DFT results

LDA gives SnMn3N [R-3m] (+0.8% isotropic strain within the (0001) plane) a density of states within about 0.4 eV of the Fermi level of 0.625 states/eV per atom and a largest spin moment on one atom of 2.980 μB. Experimentally, unstrained SnMn3N (T1 tetragonal (c/a > 1)) has an ordered moment of 3.5 μB (for Mn, Mn(III) site, approximate, preliminary data, neutron diffraction).

PBE predicts that Cs2Te [P63/mmc] has a calculated smallest direct gap of 1.632 eV. In the lab, Cs2Te (Pnma) shows a band gap of 3.2 eV (p-type).

LDA predicts that Sn4S3Se4Te [P3m1] has a density of states within about 0.4 eV of the Fermi level of 0.421 states/eV per atom.

MS2 gives beta-SbO2 [C2/c] (remark: doubtful: it includes the strain energy of another functional's geometry) a formation energy of -1.57 eV/atom. As measured, Sb2O4 (phase not stated) has a formation enthalpy of -209.8 kcal/mol (calorimetry).

revPBE predicts that PbSrAsBr [Pmm2] (remark: doubtful: it includes the strain energy of another functional's geometry) has a formation energy of -0.85 eV/atom.

LDA gives PbMg2P2 [P-4m2] a formation energy of -0.26 eV/atom.

MACE-MPA-0 (machine-learned potential) gives Ge2SbScS5 [P3m1] (remark: doubtful: it includes the strain energy of another functional's geometry) a formation energy of -0.65 eV/atom.

PBE gives MnGa4 [Im-3m] (remark: doubtful) a density of states within about 0.4 eV of the Fermi level of 0.348 states/eV per atom.

PBEsol gives LuScNi4O8 [C2/m] a volume of 10.7 Å³/atom.

PET-OMat-S (machine-learned potential) predicts that Al3SnTiZr3 [Pm] has a bulk modulus of 101 GPa.

r²SCAN gives a nanosheet of NbSSe (in-plane ε_xx = ε_yy = -0.75%) (remark: doubtful) a work function of 5.76 eV.

rigid-ion Morse (force field) gives Mg2Zn3O5 [Imm2] (-4.5% uniaxial strain along [100]) a volume of 11.7 Å³/atom.

GLLB-SC gives NbTaO5 [Cm] (-1.5% isotropic strain within the (001) plane) a mean electron effective mass of 1.01 m_e.

PET-MAD-S 1.6 (machine-learned potential) predicts that hcp Cd (uniaxially strained by +0.75% along [11-20]) has a lowest optical phonon at the zone centre (negative if imaginary) of 31.42 cm⁻¹.

PBE predicts that SrGeTi2O6 [P4mm] (remark: doubtful) has a mean electron effective mass of 1.01 m_e.

PBE+D3(BJ) gives α-quartz SiO2 [P3221] (-0.75% isotropic strain within the (11-20) plane) a mean electron effective mass of 0.49 m_e. When SiO2 (amorphous) is measured, the electron mass is 0.5 m_e (film, tunnelling effective mass, thermally grown thin oxide, Fowler-Nordheim tunnelling).